Computed values

## La4Cu2O (I4/mmm)
r²SCAN results
ρλ product along the least favorable axis: 64.9 ×10⁻¹⁶ Ω m²

## orthorhombic Ca6In5Sn (Cmmm)
r²SCAN results
ρλ product along the least favorable axis: 17.4 ×10⁻¹⁶ Ω m²